Calculated properties

According to r2SCAN, Al3S4 [Fd-3m] has a G-modulus of 27 GPa and an E of 74 GPa.
According to r²SCAN+rVV10, NaAlPH [P63mc] has a G-modulus of 32 GPa and an E of 78 GPa.
According to r2SCAN, a (010)-oriented Ta2Pd3Se8 surface [Pbam] has a surface energy γ of 0.2 J/m².
At the r2SCAN level, Ti5Ni3 [P4/mmm] (remark: the magnetic order is undecided) shows a max. atomic moment of 0.33 μ_B, a saturation magnetization of 0.00 T, a magnitude of the spin polarisation P at the Fermi energy of 0.00 % and an energy change from FM to the most stable non-FM ordering of -3 meV per magnetic atom.
At the r²SCAN+U level, AgCrO4 [P-1] shows a bulk modulus K of 33 GPa.
At the HSE06 level, Zn2GeSiN4 [P21] shows a V/N of 11 Å3/atom.
At the r2SCAN level, 2H-CuScO2 [P63/mmc] shows a cutoff MFP giving half of the total lattice thermal conductivity at room temperature by the BTE with the r2SCAN meta-GGA of 109.2 nm and a four-phonon scattering fraction for heat-carrying modes at room temperature from the Boltzmann transport equation with r2SCAN of 11.7 %.
At the r²SCAN+rVV10 level, Cs2SnSe3 [C2/m] shows a formation enthalpy of -1.1 eV atom⁻¹.
At the Meep, on r²SCAN+rVV10 with the gap of HSE06 level, ZnIn2SnSb4 [I-42m] shows a wire-grid PER at 193 nm of 11.7 dB and a transmittance of the wire-grid polariser at a wavelength of 193 nm of 29 %.
According to rev-vdW-DF2, Cs2Li2As [R-3m] has a monolayer ionization potential of 2.51 eV, a work function difference ΔΦ between the two faces of a free-standing layer of 0.00 eV, a computed band gap shift of the free-standing single layer relative to the bulk of 0.00 eV, a total magnetic moment per area of an isolated single layer of 0 μB per nm² and an E_exf per unit area of 18.9 meV/Å^2.
At the r²SCAN, of the electrons alone, at long wavelengths level, potassium triiodomercurate [Pna21] shows a Δn of 0.075 and an optical refractive index of 2.025.
At the rev-vdW-DF2 level, TaAl5 [P4/nmm] shows a net magnetization of 0.0 Bohr magnetons per atom.
According to r2SCAN, the (112) surface of GaPO4 [I-4] has a surface energy γ of 1.0 J/m².
At the Boltzmann equation in r²SCAN+U, with Pb's mass set to 51 level, PbVO3 [P4mm] (temperature: 300, mass of: Pb, mass: 51.0) (remark: without scattering by spins) shows a κ_lat,b(300 K) from r²SCAN+U BTE calculations with the mass of one atomic species changed of 15.18 W/m-K and a κL along c at room temperature (r2SCAN+U BTE, modified mass for one element) of 7.04 W/m-K.
According to phonons alone in r²SCAN, at 300 K, La2O [P4/mmm] has an electron λ_mfp (300 K, r2SCAN, any SOC correction applied) of 1.9 nm and a resistivity due to electron-phonon scattering at room temperature of 57.24 μΩ·cm.
According to r2SCAN, Li11ZrAs5 [Cm] has a V/N of 17 Å3/atom.
According to r2SCAN, Cu2InAlS4 [I-4] has a largest eigenvalue of κ_lat (r2SCAN, phonon BTE, T = 300 K) of 6.49 W/m-K.
At the r²SCAN+rVV10 level, InGeTe2 [R-3m] shows a net transport spin polarization along the majority-spin direction of 0.00 %, a root mean square Fermi velocity of 8.42 10⁵ m/s, a minimum directional plasma frequency of 5.00 eV, a resistivity scaling figure of merit ρ0 × λ of 17.1 10⁻¹⁶ Ω m², a minimum ρλ over the transport axes of 15.9 10⁻¹⁶ Ω m² and a resistivity–mean free path product along the least favorable axis of 17.7 10⁻¹⁶ Ω m².
According to r2SCAN, lutetium scandate [P63cm] has a mass density of 6.86 g cm⁻³, a formation energy with respect to competing phases of 40 meV per atom and a cohesive energy (E_coh) of 7.16 eV atom⁻¹.
According to r²SCAN+rVV10, a (10-10)-oriented Nb3AlC2 surface [P63/mmc] has a surface energy γ of 2.5 J/m².
According to the bands' velocities (r²SCAN, with PBEsol's spin-orbit correction), Pd8In2Te [P4/mmm] has a r²SCAN intraband plasma frequency with spin-orbit coupling correction, if any of 3.04 eV.
According to r2SCAN, Zr3Te4S2 [P3m1] has a bulk modulus K of 21 GPa.
At the HSE06 level, CaAg2(CO3)2 [P-1] shows a computed direct band gap of 3.96 eV.
According to r2SCAN, a (110)-oriented Rb2Zn3O4 surface [C2/c] has an IP of 2.8 eV.
According to r2SCAN, Mg4NiIn [Immm] has a r2SCAN electron-phonon resistivity at room temperature in the lowest-resistivity direction, including any SOC correction of 12.26 μΩ·cm.
According to r2SCAN, Dy2HfS5 [Pnma] has a largest eigenvalue of κ_lat (r2SCAN, phonon BTE, T = 300 K) of 3.55 W/m-K.
According to r2SCAN, La5Si3N9 [Cmce] has a formation enthalpy of -1.6 eV atom⁻¹.
At the HSE06 level, Cs2CuNbTe4 [Fddd] shows a computed direct band gap of 1.76 eV.
At the HSE06 level, Cu2ZnSnSeS3 [Cm] shows a net magnetization of 0.0 Bohr magnetons per atom.
At the r²SCAN+DMFT at 600 K with a fixed double counting level, HoTiFe8Co3 [Imm2] shows a resistivity change with the assumed scattering rate scaled by 0.1 of 6 % and a paramagnetic DMFT electronic thermal conductivity at 600 K of 14.8 W/m-K.
According to r²SCANh, Be2SnGeSb4 [I-4] has a computed bandgap energy of 0.6 eV.
At the r2SCAN level, SrAg2GeTe4 [I222] shows a lowest Grüneisen coefficient of Brillouin-zone-centre vibrations with frequencies exceeding 50 cm⁻¹ of -0.33, a mode Grüneisen parameter of the highest-frequency zone-center phonon of 0.33, a pressure derivative of the highest zone-centre vibrational frequency of 3.03 cm⁻¹ per GPa, a maximum zone-center phonon frequency without the nonanalytic correction of 225 cm^-1, a dω/dP of the highest Raman-active mode of 3.03 cm⁻¹ per GPa and a bulk modulus B under hydrostatic conditions of 24 GPa.